First-principles data

According to DFT-PBEsol, the 8-formula-unit SrZrO₃ perovskite supercell with 1 Ta substituted for Zr and 1 N for O (stress-free P1 cell, most stable ordering found, pseudocubic frame with a ≤ b ≤ c) (remark: not checked against measurements; the cell is polar, so this may be a frozen ferroelectric's response; includes local shifts around the defects) has an ionic polarization P_ion (nominal charges) of 3.7 μC/cm².
At the r2SCAN+rVV10 level, perovskite CaTiO3 with 1 Zn for Ti and 1 O vacancy in 8 formula units (lowest arrangement found, stress-free, space group P1, pseudocubic axes a ≤ b ≤ c) (remark: not checked against measurements; the cell is polar, so this may be a frozen ferroelectric's response; includes local shifts around the defects) shows an ionic polarization P_ion (nominal charges) of 7.4 μC/cm².
At the DFT-PBEsol level, the 8-formula-unit BaTiO₃ perovskite supercell with 1 Na substituted for Ba and 1 Nb for Ti (single SQS, zero stress, space group R3m, pseudocubic axes a ≤ b ≤ c) (remark: not checked against measurements; the cell is polar, so this may be a frozen ferroelectric's response; includes local shifts around the defects) shows an ionic polarization P_ion (nominal charges) of 21.1 μC/cm².
At the DFT-PBEsol level, defective BaTiO₃ in the perovskite structure with 1 O vacancy and 1 Ti-site Mg per 8 f.u. (most stable configuration found, fully relaxed, monoclinic Cm, pseudocubic a ≤ b ≤ c) (remark: not checked against measurements; the cell is polar, so this may be a frozen ferroelectric's response; includes local shifts around the defects) shows an ionic polarization P_ion (nominal charges) of 13.1 μC/cm².
According to DFT-PBEsol, a coherent, periodic (001) multilayer of perovskite-phase SrTiO₃ and LaScO₃ (1 then 1 cation planes, unstressed, s.g. Pc, a ≤ b in pseudocubic axes) (remark: not checked against measurements; the cell is polar, so this may be a frozen ferroelectric's response; omits the quantum motion that keeps real SrTiO3 non-polar) has an ionic polarization P_ion (nominal charges) of 20.6 μC/cm².
At the r2SCAN+rVV10 level, perovskite CaTiO3 with 1 K for Ca and 1 Ta for Ti in 8 formula units (one quasi-random cell, stress-free, space group P1, pseudocubic axes a ≤ b ≤ c) (remark: not checked against measurements; the perovskite cell's tilts and polarity may come from its cation order; the cell is polar, so this may be a frozen ferroelectric's response; includes local shifts around the defects) shows an ionic polarization P_ion (nominal charges) of 11.6 μC/cm².